At the LDA level, Ba₂NbO₆Sn (Fm3̄m) (remark: doubtful: the cell and its end members may not have kept one structure) shows an enthalpy of mixing ΔH_mix from the Pm3̄m end members BaNbO₃ and BaSnO₃ of 83.27 meV/atom.